Simulation summary

near-interfacial interstitial C in a stack of nitrided SiO$_2$ on the polar faces of 4H-SiC, 5.6 Å into the amorphous SiO2 from interface 1, the Si face, (0001), of 4H-SiC against nitrided SiO2, bonded to 1 O + 1 Si at charge +2, bonded to 1 O + 2 Si at charge -1
functional: DFT-HSE06
remark: one site in one model; one charge is only metastable; includes a wider rearrangement of the stack; this method missed its lab check
transition level above valence band of 4H-SiC (+1/0): -0.18 eV
transition level below conduction band of 4H-SiC (+1/0): 3.31 eV
transition level above valence band of amorphous SiO2 (+1/0): 2.33 eV
transition level below conduction band of amorphous SiO2 (+1/0): 5.14 eV
transition level above valence band of 4H-SiC (0/-1): 3.18 eV
transition level below conduction band of 4H-SiC (0/-1): -0.05 eV